Computed values

At the PBE0-D3(BJ)//ωB97X-D3(BJ) level, the gas-phase dissociation InMe2(dmp) → InMe2 + dmp (dmp: 3-dimethylaminopropyl) (remark: not checked against measurements) shows an energy required to break the bond at T = 0 K of 3.08 eV.
At the CCSD(T)//ωB97X-D3(BJ) level, the gas-phase dissociation In(Me-amd) → In + Me-amd (Me-amd: N,N'-dimethylacetamidinato) (remark: not checked against measurements) shows an energy required to break the bond at T = 0 K of 3.30 eV.
At the r²SCAN-D4//ωB97X-D3(BJ) level, the gas-phase dissociation SnHMe3 → SnHMe2 + CH3 (remark: not checked against measurements) shows an energy required to break the bond at T = 0 K of 2.68 eV.
At the ωB97M-V//ωB97X-D3(BJ) level, the gas-phase dissociation IrCp(CO)(CNMe) → Ir(CO)(CNMe) + Cp (CNMe: methyl isocyanide) (remark: not checked against measurements) shows an energy required to break the bond at T = 0 K of 3.76 eV.
According to ωB97M-V//ωB97X-D3(BJ), the gas-phase dissociation SiCl3(dmp) → SiCl3 + dmp (dmp: 3-dimethylaminopropyl) (remark: not checked against measurements) has an energy required to break the bond at T = 0 K of 4.04 eV.
At the ωB97M-V//ωB97X-D3(BJ) level, the gas-phase dissociation AsMe2Ph → AsMePh + CH3 (remark: not checked against measurements) shows an energy required to break the bond at T = 0 K of 2.66 eV.
At the PBE0-D3(BJ)//ωB97X-D3(BJ) level, O atom loss from gaseous WO(OH)2 to form W(OH)2 (remark: not checked against measurements; a ground state's spin is unsure) shows an energy required to break the bond at T = 0 K of 7.50 eV.
According to r²SCAN-D4//ωB97X-D3(BJ), the gas-phase dissociation InMe → In + CH3 (remark: not checked against measurements) has an energy required to break the bond at T = 0 K of 2.02 eV.
According to ωB97M-V//ωB97X-D3(BJ), ZnCl → Zn + Cl (gas phase) (remark: not checked against measurements) has an energy required to break the bond at T = 0 K of 2.12 eV.
According to r²SCAN-D4//ωB97X-D3(BJ), the gas-phase dissociation TaCpCl4 → TaCpCl3 + Cl (remark: not checked against measurements) has an energy required to break the bond at T = 0 K of 3.40 eV.
According to B2GP-PLYP-D3(BJ)//ωB97X-D3(BJ), the gas-phase dissociation Zr(vinyl)Cl3 → Zr(vinyl)Cl2 + Cl (remark: not checked against measurements) has an energy required to break the bond at T = 0 K of 4.97 eV.
According to ωB97M-V//ωB97X-D3(BJ), the gas-phase dissociation GaMe2Br → GaMe2 + Br (remark: not checked against measurements) has an energy required to break the bond at T = 0 K of 4.05 eV.